Compound, System, Functional, Remark, Result
Al(CH3)3 adsorbed on Al-terminated γ-TiAl(110) precovered with 3.7 CH3CH(CH3)O per nm², 1.37 nm² cell, RPBE//rev-vdW-DF2, the same calculation in rev-vdW-DF2 missed its lab check on clean surfaces; an adsorbed state may be short-lived; it may split as it lands; the search may have missed a lower arrangement of the layer; it binds differently on the clean surface, change in adsorption energy from the clean surface (positive if weaker) 0.32 eV
INT1 for aqueous HF2⁻/NH4⁺-mediated Si–Ge cleavage in Si(GeH3)2(OH)–GeH3 (SiGe cluster model), "3 further explicit waters, etchant at 1 mol/L, its parts already together, associative path; at this point: adduct", B3LYP-D4/C-PCM, -, Si-Ge distance (bond to the leaving group) 2.583 Å; Si-F distance (new bond) 1.795 Å; angle between the new bond and the bond to the leaving group 179 degrees
H-passivated Si0.5Ge0.5(100)-2×1 surface with one H atom per dimer atom, "band of the C-C stretch of CH3 bonded to C (mixed with the rock of CH3 bonded to C; the higher in wavenumber of 2 such; 3 modes per cell) at the reacting site after the step Si-H* + Hf(NEtMe)4 → Si-Hf(NEtMe)3* + HNEtMe, 1.2 nm² cell", PBEsol, one random arrangement of the alloy; the product may have lower forms, harmonic wavenumber (intensity-weighted mean) 1045 cm-1
transition state of the gas-phase abstraction TaH3Cp2 + NH2 → TaH2Cp2 + NH3, doublet path, ωB97X-D3(BJ), -, Ta-H distance (breaking bond) 1.77 Å; Ta-H Mayer bond order (breaking bond) 0.80; N-H distance (forming bond) 1.91 Å; N-H Mayer bond order (forming bond) 0.11
"Mo(110)-(2×1)-O surface, 0.5 ML O in threefold hollows", "band of the in-plane vibration of H bonded to three Mo (mixed with the up-and-down vibration of H bonded to three Mo; the higher in wavenumber of 2 such; one mode per cell) at the reacting site after the step NH3 → NH2* + H* (NH3 dissociates at a bond to H), 1.1 nm² cell", r2SCAN+rVV10, the product may have lower forms, share of the named motion in the band 62 %
aqueous oxidation of the Si-Si bond of SiH(OSiH3)(SiH3)-SiH3 (a cluster model of silicon's native oxide) by ClO⁻, "3 further explicit waters, etchant at 1 mol/L, an alternative to the lowest path found, multistep oxidation", ωB97M-V/C-PCM//B3LYP-D4, "this method missed its lab check; only the oxidant's O transfer was searched, and its Cl transfer may be much faster", Gibbs energy barrier at 25 °C (largest rise from the reactants or any minimum reached first) 42.6 kJ/mol
hexagonal GaN, "Be_Ga–Mg_Ga center, charge -1, spin 1/2, about C1 symmetry, nucleus: Ga with 4 N at 1.94 to 1.96 Å, 3.43 Å from the atom with the most spin", PBEsol on HSE06 geometries, the isotropic part lacks core polarization, isotropic ⁶⁹Ga hyperfine coupling a -23.3 MHz; axial ⁶⁹Ga hyperfine coupling b (A∥ = a + 2b) 0.66 MHz
aqueous Si-O scission with HF as the etching species (Si(OH)F2-OSiH3 cluster for SiO2), "no further explicit waters, etchant at 1 mol/L, associative path", r2SCAN-D4/SMD//B3LYP-D4, this method missed its lab check; the change with temperature is unreliable, "log10 of the Eyring rate per bond in s⁻¹ (80 °C, 1 mol/L of etchant) -0.8"